r2SCAN+rVV10 run on Cu (110), bare, MoO2Cl2 adsorbed on a full inhibitor layer of (dimethylamino)trimethylsilane (bound by SiMe3(NMe2) → SiC5H14N* + ½ H2; 1.9 per nm²), less one molecule per cell,, 1.08 nm² of surface per supercell finished: shortest distance from the molecule's O to the surface's Cu = 1.95 Å, shortest distance from the molecule's Cl to the surface's Cu = 2.25 Å, shortest distance from the molecule's Mo to the surface's Cu = 2.54 Å, height of the precursor's Mo above the undisturbed layer's top heavy atom = -2.8 Å, net Bader charge of the adsorbed molecule = -1.22 e